amorphous InGaZnO4 of low density (5.24 g/cm³), Zn atom (bonded to 4 O; 3.17 Å from the defect) at an O vacancy (charge +2; the missing O was bonded to 2 In and 1 Zn; nearest metals In at 2.0 Å, In at 2.1 Å, Zn at 2.3 Å, Ga at 3.1 Å and Zn at 3.2 Å)
functional: r²SCAN
remark: not checked against measurements; a learned potential made the glass; includes a lasting rearrangement of the glass; without the cell's charged background, about 0.2 eV higher per unit of positive charge; with the core hole its sign may differ
initial-state Zn 1s binding-energy shift (relative to its element's mean in the defect-free film): 0.57 eV
initial-state Zn 1s binding-energy shift (relative to the same atom without the defect): 0.48 eV